Calculated properties

r2SCAN gives the (100) facet of tetragonal Mo4NbW2 (I4mm, No. 107) (d_slab = 4.7 Å) a ⟨d_NN⟩ of 2.596 angstrom, a separation of the film's two opposite outermost atomic planes of 3.094 angstrom and a shortest interatomic contact of 2.286 angstrom.
r2SCAN predicts that the (010) facet of monoclinic AsGa3InSb3 (Cm, No. 8) (d_slab = 13.8 Å) has a ⟨d_NN⟩ of 2.718 angstrom, a separation of the film's two opposite outermost atomic planes of 12.00 angstrom and a shortest interatomic contact of 2.547 angstrom.
r2SCAN predicts that the (100) facet of monoclinic Mo4TaTi2W2 (C2/m, No. 12) (d_slab = 19.1 Å) has a ⟨d_NN⟩ of 2.662 angstrom, a separation of the film's two opposite outermost atomic planes of 18.11 angstrom and a shortest interatomic contact of 2.500 angstrom.
PBEsol gives a slab cut parallel to the (100) plane of Ag4Al2La (around 10 Å in thickness, indices relative to the ordered structure's axes, outermost Ag exchanged for Li) a ⟨d_NN⟩ of 2.740 angstrom, an out-of-plane distance between the outermost atoms of 10.03 angstrom and a minimum distance d_min from a substitution site to any atom in the rest of the slab of 2.736 angstrom.
HSE06 predicts that the (001) surface of SrTcO3 (C2/m) (8.2 Å film) has a ⟨d_NN⟩ of 1.963 angstrom, a separation of the film's two opposite outermost atomic planes of 6.673 angstrom and a shortest interatomic contact of 1.726 angstrom.
PBEsol gives the (100) surface of Co2Pt2Ni3 (C2/m) (8.0 Å film) a ⟨d_NN⟩ of 2.472 angstrom, a separation of the film's two opposite outermost atomic planes of 7.085 angstrom and a shortest interatomic contact of 2.445 angstrom.
r2SCAN gives the (101) facet of tetragonal InS4Sc8 (I4/m, No. 87) (d_slab = 3.4 Å) a ⟨d_NN⟩ of 2.597 angstrom, a separation of the film's two opposite outermost atomic planes of 2.542 angstrom and a shortest interatomic contact of 2.519 angstrom.
r2SCAN predicts that the (110) surface of LaYAgCu (F-43m) (10.2 Å film) has a ⟨d_NN⟩ of 2.914 angstrom, a separation of the film's two opposite outermost atomic planes of 8.322 angstrom and a shortest interatomic contact of 2.879 angstrom.
r2SCAN predicts that the (11-20) surface of Sc2SbTe (P63/mmc) (6.1 Å film) has a ⟨d_NN⟩ of 2.818 angstrom, a separation of the film's two opposite outermost atomic planes of 4.481 angstrom and a shortest interatomic contact of 2.786 angstrom.
r2SCAN predicts that the (10-10) surface of CaAg2Ga (R-3m) (7.8 Å film) has a ⟨d_NN⟩ of 2.805 angstrom, a separation of the film's two opposite outermost atomic planes of 6.344 angstrom and a shortest interatomic contact of 2.626 angstrom.
r2SCAN predicts that the (11-20) facet of trigonal AgCo2Ru (P3m1, No. 156) (d_slab = 5.3 Å) has a ⟨d_NN⟩ of 2.448 angstrom, a separation of the film's two opposite outermost atomic planes of 4.438 angstrom and a shortest interatomic contact of 2.320 angstrom.
r2SCAN gives the (11-20) facet of rhombohedral AsGa2In2N3 (R3m, No. 160) (d_slab = 5.3 Å) a ⟨d_NN⟩ of 2.005 angstrom, a separation of the film's two opposite outermost atomic planes of 4.674 angstrom and a shortest interatomic contact of 1.844 angstrom.
r2SCAN gives the (10-10) facet of trigonal Ba3FeO6Sb2 (P-3m1, No. 164) (d_slab = 10.0 Å) (remark: not the ground state) a ⟨d_NN⟩ of 2.149 angstrom, a separation of the film's two opposite outermost atomic planes of 8.877 angstrom and a shortest interatomic contact of 1.830 angstrom.
PBEsol gives a slab cut parallel to the (0001) plane of Al3Cr (≈9 Å thick, Al → In substitution at the outermost Al sites) a ⟨d_NN⟩ of 2.630 angstrom, an out-of-plane distance between the outermost atoms of 7.701 angstrom and a minimum distance d_min from a substitution site to any atom in the rest of the slab of 2.798 angstrom.
r2SCAN predicts that the (110) surface of Pd2Au2Ag3 (C2/m) (3.7 Å film) has a ⟨d_NN⟩ of 2.729 angstrom, a separation of the film's two opposite outermost atomic planes of 2.879 angstrom and a shortest interatomic contact of 2.693 angstrom.
PBEsol predicts that a slab cut parallel to the (10-11) plane of In2Ti3 (around 8 Å thick, {411} surface in the parent cubic setting, substitutional Tl on the outermost In sites) has a ⟨d_NN⟩ of 2.801 angstrom, an out-of-plane distance between the outermost atoms of 6.940 angstrom and a minimum distance d_min from a substitution site to any atom in the rest of the slab of 2.805 angstrom.
r2SCAN gives the (10-10) surface of Y3RhIn2Al3 (P-62m) (12.3 Å film) a ⟨d_NN⟩ of 2.778 angstrom, a separation of the film's two opposite outermost atomic planes of 10.87 angstrom and a shortest interatomic contact of 2.671 angstrom.
r2SCAN predicts that the (11-20) surface of Ag3Cu4 (R-3m) (6.8 Å film) has a ⟨d_NN⟩ of 2.532 angstrom, a separation of the film's two opposite outermost atomic planes of 5.939 angstrom and a shortest interatomic contact of 2.366 angstrom.
r2SCAN predicts that the (11-20) surface of LaYBiTe (R3m) (4.5 Å film) has a ⟨d_NN⟩ of 3.023 angstrom, a separation of the film's two opposite outermost atomic planes of 2.923 angstrom and a shortest interatomic contact of 2.971 angstrom.
PBEsol predicts that a slab cut parallel to the (11-20) plane of KTl (≈11 Å thick, Tl → Ga substitution at the outermost Tl sites) has a ⟨d_NN⟩ of 3.236 angstrom, an out-of-plane distance between the outermost atoms of 8.789 angstrom and a minimum distance d_min from a substitution site to any atom in the rest of the slab of 2.747 angstrom.
r2SCAN gives the (110) facet of tetragonal Al3AuY4 (P4/mmm, No. 123) (d_slab = 12.6 Å) a ⟨d_NN⟩ of 3.056 angstrom, a separation of the film's two opposite outermost atomic planes of 10.58 angstrom and a shortest interatomic contact of 2.920 angstrom.
r2SCAN predicts that the (110) facet of orthorhombic PdTa2 (Fmmm, No. 69) (d_slab = 13.8 Å) has a ⟨d_NN⟩ of 2.724 angstrom, a separation of the film's two opposite outermost atomic planes of 12.41 angstrom and a shortest interatomic contact of 2.630 angstrom.
HSE06+D3 predicts that a sheet of MgVI4 (P2/m) (2 layers) has a ⟨d_NN⟩ of 2.868 angstrom, an out-of-plane distance between the outermost atoms of 10.30 angstrom and an average layer spacing d_avg of 7.009 angstrom.
r2SCAN predicts that the (11-20) surface of Fe2Co2Ni (R3m) (4.9 Å film) has a ⟨d_NN⟩ of 2.352 angstrom, a separation of the film's two opposite outermost atomic planes of 3.936 angstrom and a shortest interatomic contact of 2.311 angstrom.